Calculated properties

* dissociation of FeF$_{2}$ into FeF and F in the gas phase: ωB97M-V//ωB97X-D3(BJ) (remark: not checked against measurements; a ground state's spin is unsure) energy required to break the bond at T = 0 K 5.81 eV
* dissociation of SiHFClI into SiFClI and H in the gas phase: r2SCAN-D4//ωB97X-D3(BJ) (remark: not checked against measurements) energy required to break the bond at T = 0 K 3.64 eV
* dissociation of C$_{2}$F$_{5}$COF into CF$_{3}$CF$_{2}$CO and F in the gas phase, parent molecule: pentafluoropropionyl fluoride: B2GP-PLYP-D3(BJ)//ωB97X-D3(BJ) (remark: not checked against measurements) energy required to break the bond at T = 0 K 4.94 eV
* gas-phase dissociation GeEt2 → GeEt + C2H5: PBE0-D3(BJ)//ωB97X-D3(BJ) (remark: not checked against measurements) energy required to break the bond at T = 0 K 2.46 eV
* the gas-phase dissociation SiMe(CF3) → Si(CF3) + CH3: ωB97M-V//ωB97X-D3(BJ) (remark: not checked against measurements) energy required to break the bond at T = 0 K 3.36 eV
* dissociation of CF$_{3}$Br into CF$_{2}$Br and F in the gas phase: ωB97M-V//ωB97X-D3(BJ) (remark: not checked against measurements) energy required to break the bond at T = 0 K 5.25 eV
* gas-phase dissociation SnMeBr3 → SnBr3 + CH3: r2SCAN-D4//ωB97X-D3(BJ) (remark: not checked against measurements) energy required to break the bond at T = 0 K 2.47 eV
* gas-phase dissociation HNiPr2 → NHiPr + iPr, parent molecule: diisopropylamine: ωB97M-V//ωB97X-D3(BJ) (remark: not checked against measurements) energy required to break the bond at T = 0 K 3.41 eV
* dissociation of TaH$_{2}$F$_{3}$ into TaH$_{2}$F$_{2}$ and F in the gas phase: CCSD(T)//ωB97X-D3(BJ) (remark: not checked against measurements) energy required to break the bond at T = 0 K 5.77 eV
* the gas-phase dissociation SiMe3(NiPr2) → SiMe3 + NiPr2: B2GP-PLYP-D3(BJ)//ωB97X-D3(BJ) (remark: not checked against measurements) energy required to break the bond at T = 0 K 3.92 eV
* gas-phase dissociation FeCpEt(CO) → FeCpEt + CO: PBE0-D3(BJ)//ωB97X-D3(BJ) (remark: not checked against measurements; a ground state's spin is unsure) energy required to break the bond at T = 0 K 0.73 eV
* gas-phase dissociation AlEtCl2 → AlCl2 + C2H5: ωB97M-V//ωB97X-D3(BJ) (remark: not checked against measurements) energy required to break the bond at T = 0 K 3.42 eV
* the gas-phase dissociation Ru(EtCp)Me(CO) → Ru(EtCp)Me + CO: r2SCAN-D4//ωB97X-D3(BJ) (remark: not checked against measurements) energy required to break the bond at T = 0 K 2.30 eV
* dissociation of VO(NH$_{2}$)$_{3}$ into V(NH$_{2}$)$_{3}$ and O in the gas phase: B2GP-PLYP-D3(BJ)//ωB97X-D3(BJ) (remark: not checked against measurements) energy required to break the bond at T = 0 K 7.04 eV
* gas-phase dissociation Si(vinyl) → Si + C2H3: B2GP-PLYP-D3(BJ)//ωB97X-D3(BJ) (remark: not checked against measurements) energy required to break the bond at T = 0 K 3.41 eV
* dissociation of C$_{2}$F$_{3}$I into CF$_{2}$CI and F in the gas phase, parent molecule: trifluoroiodoethylene: CCSD(T)//ωB97X-D3(BJ) (remark: not checked against measurements) energy required to break the bond at T = 0 K 4.86 eV
* gas-phase dissociation HfCl3(OSiMe3) → HfCl2(OSiMe3) + Cl: r2SCAN-D4//ωB97X-D3(BJ) (remark: not checked against measurements) energy required to break the bond at T = 0 K 5.31 eV
* dissociation of CF$_{2}$I into CFI and F in the gas phase: B2GP-PLYP-D3(BJ)//ωB97X-D3(BJ) (remark: not checked against measurements) energy required to break the bond at T = 0 K 4.18 eV
* gas-phase dissociation MoMe(CO)2 → MoMe(CO) + CO: B2GP-PLYP-D3(BJ)//ωB97X-D3(BJ) (remark: not checked against measurements) energy required to break the bond at T = 0 K 2.07 eV
* unimolecular gas-phase decomposition of Sc(SH) to Sc + SH: B2GP-PLYP-D3(BJ)//ωB97X-D3(BJ) (remark: not checked against measurements; a ground state's spin is unsure) energy required to break the bond at T = 0 K 3.16 eV
* loss of CO from MnBr(CO) to give MnBr in the gas phase: r2SCAN-D4//ωB97X-D3(BJ) (remark: not checked against measurements) energy required to break the bond at T = 0 K 0.95 eV
* gas-phase dissociation BMe(NMe2) → B(NMe2) + CH3: ωB97M-V//ωB97X-D3(BJ) (remark: not checked against measurements) energy required to break the bond at T = 0 K 2.82 eV
* the gas-phase dissociation RuHF2 → RuHF + F: B2GP-PLYP-D3(BJ)//ωB97X-D3(BJ) (remark: not checked against measurements; a ground state's spin is unsure) energy required to break the bond at T = 0 K 4.78 eV
* the gas-phase dissociation Ti(NH2)2(NMe2) → Ti(NH2)(NMe2) + NH2: PBE0-D3(BJ)//ωB97X-D3(BJ) (remark: not checked against measurements; a structure keeps a stray imaginary mode) energy required to break the bond at T = 0 K 3.99 eV
* dissociation of LuF$_{3}$ into LuF$_{2}$ and F in the gas phase: r2SCAN-D4//ωB97X-D3(BJ) (remark: not checked against measurements) energy required to break the bond at T = 0 K 6.43 eV
* gas-phase dissociation AlMe(nBu) → AlMe + nBu: B2GP-PLYP-D3(BJ)//ωB97X-D3(BJ) (remark: not checked against measurements) energy required to break the bond at T = 0 K 1.66 eV
* gas-phase dissociation CH2NHMe → MeN=CH2 + H, parent molecule: methylaminomethyl radical: ωB97M-V//ωB97X-D3(BJ) (remark: not checked against measurements) energy required to break the bond at T = 0 K 1.51 eV
* loss of NCO from AlH$_{2}$(NCO) to give AlH$_{2}$ in the gas phase: B2GP-PLYP-D3(BJ)//ωB97X-D3(BJ) (remark: not checked against measurements) energy required to break the bond at T = 0 K 5.44 eV
* the gas-phase dissociation FCN → CN + F, parent molecule: cyanogen fluoride: r2SCAN-D4//ωB97X-D3(BJ) (remark: not checked against measurements) energy required to break the bond at T = 0 K 5.29 eV
* the gas-phase dissociation GaMe(vinyl) → GaMe + C2H3: ωB97M-V//ωB97X-D3(BJ) (remark: not checked against measurements) energy required to break the bond at T = 0 K 1.71 eV
* gas-phase dissociation Si(NMe2)4 → Si(NMe2)3 + NMe2: B2GP-PLYP-D3(BJ)//ωB97X-D3(BJ) (remark: not checked against measurements) energy required to break the bond at T = 0 K 4.20 eV
* gas-phase dissociation Hf(NMe2)(OMe) → Hf(NMe2) + OCH3: ωB97M-V//ωB97X-D3(BJ) (remark: not checked against measurements) energy required to break the bond at T = 0 K 5.09 eV